## substitutional C on the Si site with added H near the SiO<sub>2</sub>/4H-SiC{0001} interface, in the 4H-SiC, 6.4 Å away from interface 2 with SiO<sub>2</sub>, C face (000-1)
HISS results
remark: one site in one model; the passivant doesn't stay bonded at the defect; not checked against measurements
reaction energy ΔE for passivation with H<sub>2</sub> molecules as the atom reservoir (ΔE < 0 if exothermic, E<sub>F</sub> at midgap in 4H-SiC): 0.54 eV

## rutile-structured TiO<sub>2</sub> with Ti-site co-substitution of 1 La and 1 Sb per 16-f.u. supercell, most stable of the configurations considered, sp. gr. P1, a ≤ b (ideal rutile axes), single domain at 0 K, cell fixed at its stress-free shape and volume
LDA results
remark: the same calculation in r2SCAN+rVV10 missed its lab check; the rutile cell is partly reconstructed; the rutile cell can't hold a distortion that may lower it; a very soft mode makes the permittivity uncertain along one axis; functionals disagree over twofold along one direction; the cell is polar, so this may be a frozen ferroelectric's response; undoped rutile TiO2 comes out much too soft
isotropic average of the static dielectric tensor: 211
static dielectric constant ε<sub>0</sub> in the a direction: 106
total (electronic + ionic) dielectric constant along b: 111
zero-frequency relative permittivity for E ∥ c: 415